r2SCAN ΔSCF on r2SCAN+rVV10 geometries gives a Zn atom (in C2H5OZn; bonded to O, and to 2 O of the surface) of the adsorbed product of the step O-ZnEt* + H2O2 → O-Zn(OEt)* + H2O (earlier: ZnEt2 binds at O-H and loses Et as C2H6) on hydroxylated wurtzite ZnO(0001), with 5.6 bridging OH per nm² (coverage 0.92 per nm²) (remark: its lab check passed, but had no case like this; the slab has an unscreened polarization field; the slab's own field lowers the top's lines by roughly 0.2 eV against the substrate's; the product may have lower forms) a Zn 2p3/2 binding energy shift relative to the substrate peak of 0.42 eV and a Zn 2p3/2 BE shift from the substrate line (initial-state part only) of 0.26 eV.